Simulation summary

According to DFT (PBEsol), monoclinic Ni<sub>4</sub>CuAgAl<sub>6</sub> (space group No. 12) has a lowest optical phonon at the zone centre (negative if imaginary) of 64.51 cm⁻¹. At the HISS level, TaCuGe (space group P63/mmc) shows a calculated band gap of 0.00 eV. According to HSE06 hybrid DFT, cubic Zn<sub>3</sub>PdCu<sub>4</sub> (space group No. 229) (remark: doubtful: the cell and its end members may not have kept one structure) has an energy of mixing from PdCu and ZnCu in the Pm-3m structure of -45.35 meV/atom. According to WC, InAl3N4 (space group P3m1) (+0.8% biaxial strain in the (0001) plane) has an energy relative to the unstrained cell of 1.710 meV/atom and a mean in-plane stress, positive in tension of 2.873 GPa. According to DFT (PBEsol), orthorhombic Cs<sub>2</sub>Li<sub>4</sub>AsSb (space group No. 25) (remark: without LO-TO splitting) has a top optical phonon of 433 cm⁻¹. According to r2SCAN meta-GGA, tetragonal ZrPdAg (space group No. 107) has a volume of 18.0 Å³ per atom. According to r2SCAN meta-GGA, monoclinic Pb<sub>2</sub>Ge<sub>2</sub>PAs<sub>3</sub> (space group No. 5) has a volume of 25.8 Å³ per atom. At the HSE06 hybrid DFT level, rhombohedral IrRh<sub>3</sub>P<sub>4</sub>S<sub>4</sub> (space group No. 146) shows a volume of 14.9 Å³ per atom. According to r²SCAN+SOC, hexagonal NaCaLuH<sub>6</sub> (space group No. 174) (biaxially strained by -0.5% in the (0001) plane) has a volume of 10.6 Å³ per atom. According to HSE06 hybrid DFT, cubic TaWCr<sub>2</sub> (space group No. 225) has a density of states within about 0.2 eV of the Fermi level of 0.535 states/eV per atom and a mean Fermi velocity of 5.815 10⁵ m/s. At the PET-OMat-S (machine-learned potential) level, triclinic Pt<sub>2</sub>IBr<sub>3</sub> (space group No. 1) shows a volume of 35.4 Å³ per atom. According to DFT (PBEsol), hexagonal BiTeF (space group No. 186) (biaxially strained by +2% in the (0001) plane) has a lowest optical phonon at the zone centre (negative if imaginary) of 11.24 cm⁻¹, a mean electronic relative permittivity of 9.716 and a long-wavelength refractive index (mean over directions) of 3.117.